β-RbCrCl3; HSE06 (remark: not the ground state); maximum spin magnetic moment on a single atom 3.613 μ_B
As3 Mg2 P1 Si2 (C2), Ge-for-P substitution (Ge_P), substitution level 1/4; HSE06; calculated E_LUMO − E_HOMO 0.899 eV; total spin magnetic moment of the cell 1 μ_B; maximum spin magnetic moment on a single atom 0.286 μ_B
Ni2 Pt1 (C2/m), (0 1 0) facet, film 3.7 angstroms in thickness; HSE06; calculated energy gap 0.00 eV
Te2 Ti3 (I4/mmm); HSE06+D3(BJ); calculated energy gap 0.00 eV